polar orthorhombic Pca2₁ Hf<sub>0.5</sub>Zr<sub>0.5</sub>O<sub>2</sub> with an O vacancy at the 180° domain wall on (010), with the tetragonal pattern kept and the polar layers in register, cations ordered in planes that alternate along c, at -2% biaxial strain across the polar axis, charge 0, defect at (0.25, 0.75, 0.25) of the non-polar parent's cell, 3-fold O site, one defect per 53 Å² of wall, wall moving with oxygen staying in its cation tetrahedron
functional: PBEsol on r2SCAN+rVV10 geometries
remark: not checked against measurements
easier-direction activation barrier for a domain-wall step across the defect: 0.126 eV
energy barrier for the domain wall to step through the defect in the harder direction: 0.176 eV
E<sub>a</sub> for domain-wall motion past the defect (overall, easy direction): 0.224 eV
overall migration barrier of the domain wall past the defect in the harder direction: 0.232 eV
activation energy for motion of an equal area of pristine domain wall: 0.129 eV